Calculated properties

transition-state theory on HSE06-D3(BJ)//r2SCAN+rVV10 run on α-cristobalite SiO2(101) with 4.9 single silanols per nm², reaction O-Sc(C5H5)2* + O3 → O-Sc(C5H5)(C5H5O3)* (oxidant's insertion; following O-H* + ScCp3 → O-Sc(C5H5)2* + CpH; the grafted Sc is bonded to one O and one OH of the surface), 1.63 nm² cell (remark: not checked against measurements; one determinant describes ozone poorly) finished: log10 of the rate of crossing the barrier in s⁻¹ (from the gas at 1 Torr, per free site, 100 °C) = 1.0, log10 of the rate of crossing the barrier in s⁻¹ (from the gas at 1 Torr, per free site, 200 °C) = 1.0, log10 of the rate of crossing the barrier in s⁻¹ (from the gas at 1 Torr, per free site, 300 °C) = 1.0, log10 of the rate of crossing the barrier in s⁻¹ (from the gas at 1 Torr, per free site, 400 °C) = 1.1
transition-state theory on r2SCAN+rVV10 run on bare α-Al2O3(0001), reaction SiCl4 → SiCl3* + Cl* (dissociative adsorption), 1.37 nm² cell (remark: this method missed its lab check on barriers) finished: log10 of the rate of crossing the barrier in s⁻¹ (from the gas at 1 Torr, per free site, 100 °C) = -0.1, log10 of the rate of crossing the barrier in s⁻¹ (from the gas at 1 Torr, per free site, 200 °C) = 0.1, log10 of the rate of crossing the barrier in s⁻¹ (from the gas at 1 Torr, per free site, 300 °C) = 0.3, log10 of the rate of crossing the barrier in s⁻¹ (from the gas at 1 Torr, per free site, 400 °C) = 0.5, log10 of the rate constant of crossing the barrier in s⁻¹ (from the adsorbed state, 100 °C) = 2.4, log10 of the rate constant of crossing the barrier in s⁻¹ (from the adsorbed state, 200 °C) = 4.5
transition-state theory on rev-vdW-DF2//r2SCAN+rVV10 run on clean mixed-dimer InP(001)-2×4, reaction SbH3(g) → SbH2* + H* (dissociative adsorption; SbH2 goes to the In atom and H to the P atom) at the two atoms of one dimer (bare In and bare P), in-plane supercell area of 2.77 nm² (remark: r2SCAN+rVV10 missed its lab check on barriers) finished: log10 of the rate of crossing the barrier in s⁻¹ (from the gas at 1 Torr, per free site, 400 °C) = 0.9, log10 of the rate of crossing the barrier in s⁻¹ (from the gas at 1 Torr, per free site, 550 °C) = 1.3, log10 of the rate of crossing the barrier in s⁻¹ (from the gas at 1 Torr, per free site, 700 °C) = 1.6, log10 of the rate constant of crossing the barrier in s⁻¹ (from the adsorbed state, 400 °C) = 7.1, log10 of the rate constant of crossing the barrier in s⁻¹ (from the adsorbed state, 550 °C) = 8.0, log10 of the rate constant of crossing the barrier in s⁻¹ (from the adsorbed state, 700 °C) = 8.6
transition-state theory on RPBE//r2SCAN+rVV10 run on Ge(111) whose top-layer Ge atoms each carry one Br, etch step (*Ge)3GeBr + HF(g) → (*Ge)3GeF + HBr(g) (HF replacing Br), surface area of 1.25 nm² per cell (remark: r2SCAN+rVV10 missed its lab check on barriers; a higher saddle may lie on the way) finished: log10 of the rate of crossing the barrier in s⁻¹ (from the gas at 1 Torr, per free site, 25 °C) = -24.2, log10 of the rate of crossing the barrier in s⁻¹ (from the gas at 1 Torr, per free site, 250 °C) = -12.7, log10 of the rate of crossing the barrier in s⁻¹ (from the gas at 1 Torr, per free site, 600 °C) = -6.4
transition-state theory on RPBE//r2SCAN+rVV10 run on (100) surface of β-ZrF4, ligand transfer F* + TiCl4 → Cl* + TiFCl3, which hands Cl to a top Zr atom (originally bonded to 6 F; already with 1 Cl in place of as many F), surface area of 1.54 nm² per cell (remark: r2SCAN+rVV10 missed its lab check on barriers; a higher saddle may lie on the way; a lower path may exist) finished: log10 of the rate of crossing the barrier in s⁻¹ (from the gas at 1 Torr, per free site, 150 °C) = -23.3, log10 of the rate of crossing the barrier in s⁻¹ (from the gas at 1 Torr, per free site, 250 °C) = -18.7, log10 of the rate of crossing the barrier in s⁻¹ (from the gas at 1 Torr, per free site, 350 °C) = -15.6
transition-state theory on RPBE//r2SCAN+rVV10 run on (100)-oriented Si0.5Ge0.5 with a 2×1 surface whose dimer atoms each carry one H, etch step (*Si)Si(OH)3 + H2O(g) → *SiH + Si(OH)4(g) (H2O breaking the last Si-Si back bond; once the site has reacted with 2 H2O), site: Si, initial bonds (Å): O 1.63, O 1.64, O 1.64, Si 2.35, bond broken: 2.35 Å, cell area: 1.22 nm² (remark: r2SCAN+rVV10 missed its lab check on barriers; one random arrangement of the alloy) finished: log10 of the rate of crossing the barrier in s⁻¹ (from the gas at 1 Torr, per free site, 25 °C) = -19.1, log10 of the rate of crossing the barrier in s⁻¹ (from the gas at 1 Torr, per free site, 250 °C) = -10.1, log10 of the rate of crossing the barrier in s⁻¹ (from the gas at 1 Torr, per free site, 600 °C) = -5.2, log10 of the rate constant of crossing the barrier in s⁻¹ (from the adsorbed state, 25 °C) = -10.9
transition-state theory on rev-vdW-DF2//r2SCAN+rVV10 run on β-Si3N4(10-10) slab capped with 4.5 NH2/nm² and 4.5 NH/nm², etch step (*N)2Si(OH)2 + H2O(g) → (*N)Si(OH)3 + *NH (H2O breaking the Si-N back bond, with a neighbouring group of the surface as the proton's relay; once the site has reacted with 1 H2O), simulation cell of 1.32 nm² (remark: r2SCAN+rVV10 missed its lab check on barriers) finished: log10 of the rate of crossing the barrier in s⁻¹ (from the gas at 1 Torr, per free site, 25 °C) = -18.4, log10 of the rate of crossing the barrier in s⁻¹ (from the gas at 1 Torr, per free site, 250 °C) = -9.5, log10 of the rate of crossing the barrier in s⁻¹ (from the gas at 1 Torr, per free site, 600 °C) = -4.7, log10 of the rate constant of crossing the barrier in s⁻¹ (from the adsorbed state, 25 °C) = -18.0, log10 of the rate constant of crossing the barrier in s⁻¹ (from the adsorbed state, 250 °C) = -5.0, log10 of the rate constant of crossing the barrier in s⁻¹ (from the adsorbed state, 600 °C) = 1.9
transition-state theory on r2SCAN+rVV10 run on otherwise H-saturated Si(001)(2×1) containing rebonded SB steps, reaction SiH2Br2(g) → SiH2Br* + Br* (dissociative adsorption) at two neighbouring rebonded atoms at a step's foot (bare Si and bare Si), A = 4.73 nm² per surface cell (remark: this method missed its lab check on barriers; a lower path may exist) finished: log10 of the rate of crossing the barrier in s⁻¹ (from the gas at 1 Torr, per free site, 400 °C) = 3.1, log10 of the rate of crossing the barrier in s⁻¹ (from the gas at 1 Torr, per free site, 600 °C) = 2.7, log10 of the rate of crossing the barrier in s⁻¹ (from the gas at 1 Torr, per free site, 800 °C) = 2.4, log10 of the rate of crossing the barrier in s⁻¹ (from the gas at 1 Torr, per free site, 1000 °C) = 2.3
transition-state theory on ωB97M-V//r2SCAN+rVV10 run on otherwise H-covered diamond(001)-2×1, reaction H(g) + NH2* → NH* + H2(g) (abstraction by a radical) at a surface C atom, a neighbouring C bears H, 1.01 nm² cell (remark: r2SCAN+rVV10 missed its lab check on barriers) finished: log10 of the rate of crossing the barrier in s⁻¹ (from the gas at 1 Torr, per free site, 700 °C) = 3.2, log10 of the rate of crossing the barrier in s⁻¹ (from the gas at 1 Torr, per free site, 900 °C) = 3.6, log10 of the rate of crossing the barrier in s⁻¹ (from the gas at 1 Torr, per free site, 1100 °C) = 3.9
transition-state theory on RPBE//r2SCAN+rVV10 run on otherwise clean InN(10-10) surface, reaction H2(g) + Cl* → H* + HCl(g) (exchange with a surface group; the molecule's H atom bonds to the surface group's Cl atom, and the rest of the molecule stays on the surface) at a surface In atom, H adsorbed on a neighbouring N atom, 1.61 nm² slab cell (remark: not checked against measurements; the products lie above the transition state; the saddle may be that of another motion) finished: log10 of the rate of crossing the barrier in s⁻¹ (from the gas at 1 Torr, per free site, 400 °C) = -4.3, log10 of the rate of crossing the barrier in s⁻¹ (from the gas at 1 Torr, per free site, 550 °C) = -2.8, log10 of the rate of crossing the barrier in s⁻¹ (from the gas at 1 Torr, per free site, 700 °C) = -1.8
transition-state theory on ωB97M-V//r2SCAN+rVV10 run on clean (110) facet of rutile-structured TiO2, ligand transfer O* + SiF4 → O-SiF3* + F*, which hands F to a top Ti atom (originally bonded to 5 O), surface area of 1.15 nm² per cell (remark: not checked against measurements; sensitive to the slab's thickness) finished: log10 of the rate of crossing the barrier in s⁻¹ (from the gas at 1 Torr, per free site, 150 °C) = 4.3, log10 of the rate of crossing the barrier in s⁻¹ (from the gas at 1 Torr, per free site, 250 °C) = 3.8, log10 of the rate of crossing the barrier in s⁻¹ (from the gas at 1 Torr, per free site, 350 °C) = 3.4, log10 of the rate constant of crossing the barrier in s⁻¹ (from the adsorbed state, 150 °C) = 7.6, log10 of the rate constant of crossing the barrier in s⁻¹ (from the adsorbed state, 250 °C) = 8.4, log10 of the rate constant of crossing the barrier in s⁻¹ (from the adsorbed state, 350 °C) = 9.0
transition-state theory on HSE06-D3(BJ)//r2SCAN+rVV10 run on pristine InAs(110), etch step CH3Cl(g) → CH3 (on 1 As) + Cl (on 1 In) (CH3Cl breaking its C-Cl bond), simulation cell of 1.57 nm² (remark: not checked against measurements) finished: log10 of the rate of crossing the barrier in s⁻¹ (from the gas at 1 Torr, per free site, 25 °C) = -0.1, log10 of the rate of crossing the barrier in s⁻¹ (from the gas at 1 Torr, per free site, 250 °C) = 0.8, log10 of the rate of crossing the barrier in s⁻¹ (from the gas at 1 Torr, per free site, 600 °C) = 1.6, log10 of the rate constant of crossing the barrier in s⁻¹ (from the adsorbed state, 25 °C) = 0.7, log10 of the rate constant of crossing the barrier in s⁻¹ (from the adsorbed state, 250 °C) = 5.4, log10 of the rate constant of crossing the barrier in s⁻¹ (from the adsorbed state, 600 °C) = 8.0
transition-state theory on rev-vdW-DF2//r2SCAN+rVV10 run on bare GaAs(110), etch step *AsH + HCl(g) → Cl (on 1 Ga) + *AsH-H (HCl splitting its H-Cl bond; once the site has reacted with 1 HCl), 1.35 nm² cell (remark: not checked against measurements; a barrierless path may exist) finished: log10 of the rate of crossing the barrier in s⁻¹ (from the gas at 1 Torr, per free site, 250 °C) = 2.1, log10 of the rate of crossing the barrier in s⁻¹ (from the gas at 1 Torr, per free site, 600 °C) = 2.6, log10 of the rate constant of crossing the barrier in s⁻¹ (from the adsorbed state, 25 °C) = 0.4, log10 of the rate constant of crossing the barrier in s⁻¹ (from the adsorbed state, 250 °C) = 5.9, log10 of the rate constant of crossing the barrier in s⁻¹ (from the adsorbed state, 600 °C) = 8.8
transition-state theory on RPBE//r2SCAN+rVV10 run on fluorinated wurtzite ZnO (10-10) surface with an F coverage of 11.9 nm⁻², ligand transfer F* + SiF2Cl2 → Cl* + SiF3Cl, which hands Cl to a top Zn atom (originally bonded to 4 F and 1 O), surface area of 1.34 nm² per cell (remark: r2SCAN+rVV10 missed its lab check on barriers; the surface is metastable, as it has a lower form) finished: log10 of the rate of crossing the barrier in s⁻¹ (from the gas at 1 Torr, per free site, 150 °C) = -12.7, log10 of the rate of crossing the barrier in s⁻¹ (from the gas at 1 Torr, per free site, 250 °C) = -10.2, log10 of the rate of crossing the barrier in s⁻¹ (from the gas at 1 Torr, per free site, 350 °C) = -8.4
transition-state theory on rev-vdW-DF2//r2SCAN+rVV10 run on hydrogen-covered Ge0.875Sn0.125 (001) surface with 2×1 periodicity, apart from the reaction site, with in-plane lattice constrained to germanium (ε = −1.9%), reaction Si2H6(g) → SiH3* + SiH3* (dissociative adsorption) at the two atoms of one dimer (bare Ge and bare Ge), A = 2.56 nm² per surface cell (remark: r2SCAN+rVV10 missed its lab check on barriers; one random arrangement of the alloy) finished: log10 of the rate of crossing the barrier in s⁻¹ (from the gas at 1 Torr, per free site, 300 °C) = 0.3, log10 of the rate of crossing the barrier in s⁻¹ (from the gas at 1 Torr, per free site, 400 °C) = 0.5, log10 of the rate of crossing the barrier in s⁻¹ (from the gas at 1 Torr, per free site, 500 °C) = 0.6, log10 of the rate constant of crossing the barrier in s⁻¹ (from the adsorbed state, 300 °C) = 7.6, log10 of the rate constant of crossing the barrier in s⁻¹ (from the adsorbed state, 400 °C) = 8.2, log10 of the rate constant of crossing the barrier in s⁻¹ (from the adsorbed state, 500 °C) = 8.7